Calculated properties

We ran RPA@r2SCAN on Au3Sn (space group Fm-3m) and found that its formation energy is 0.02 eV/atom. We ran HSE06 on cubic C1 Cu6 Hf2 (space group Fm-3m, cubic) (remark: doubtful: it includes the strain energy of another functional's geometry) and found that its formation energy is 0.41 eV/atom. When trigonal Cr1 Mo2 N5 W2 (space group P3m1, trigonal) (ordered P3m1 structure with 4% unlike-atom pairs) is calculated with PET-OMat-S (machine-learned potential), the formation energy is -0.36 eV/atom. When BaCaO2 (space group P4/nmm) is calculated with r²SCAN, the formation energy is -2.88 eV/atom. We ran PBEsol on tetragonal Co3 Ni1 (space group P4/nmm, tetragonal) and found that its formation energy is 0.01 eV/atom. We ran rev-vdW-DF2 on tetragonal Ir3 Mo1 Zr4 (space group I4/mmm, tetragonal) (remark: doubtful: it includes the strain energy of another functional's geometry) and found that its formation energy is -0.72 eV/atom. We ran r²SCAN on hexagonal Al3 Ga2 Ni1 Zr3 (space group P-62m, hexagonal) and found that its formation energy is -0.70 eV/atom. When Mg2AgH5 (space group Cmcm) is calculated with vdW-DF2, the formation energy is -0.12 eV/atom.